DFT results

| compound | space group | system | theory | remark | result |
|---|---|---|---|---|---|
| WN | Pm-3m | H trapped at a vacancy of W, H next to 3 W, host N displaced off the lattice sites | DFT (r2SCAN) | - | H Bader charge -0.49 e; volume of the H atom's Bader basin 7.1 Å^3 |
| free pair of neutral helium and strontium atoms | - | lowest electronic state found, relative to the separate atoms | scalar-relativistic ωB97M-V | not checked against measurements | interaction energy ΔE_int at 3.5 Å 0.062 eV; interaction energy ΔE_int at 3.75 Å 0.034 eV |